Crystal; Space group; Theory; Theoretical minimum direct band gap [eV]
CsCdBi; P213; DFT (PBE); 0.38